Computed values

| crystal | case | theory | remark | X-ray absorption cross-section σ at O K-edge peak 1 of 4 [Mb] | O K-edge XAS peak cross-section (peak 2 of 4) [Mb] | O K-edge XANES peak cross-section (peak 3 of 4) [Mb] | absolute height of the 4th of 4 oxygen K-edge XAS peaks [Mb] |
|---|---|---|---|---|---|---|---|
| a-InGaZnO4 at a low density of 5.24 g/cm³ | O atom (neighbours Ga at 1.91 Å (which has 4 O), Zn at 1.92 Å (4 O), Ga at 1.94 Å (4 O), Zn at 2.43 Å (4 O); 2.71 Å from the defect) at an O vacancy (charge +2; the missing O was bonded to 2 In and 2 Zn; nearest metals In at 2.0 Å, Zn at 2.2 Å, Zn at 2.3 Å, Ga at 3.4 Å and Ga at 3.8 Å), 1 eV line broadening, absolute energy scale set by the measured peak of ZnO | r2SCAN with a full core hole | not checked against measurements; a learned potential made the glass; includes a lasting rearrangement of the glass | 1.50 | 0.60 | 0.58 | 0.51 |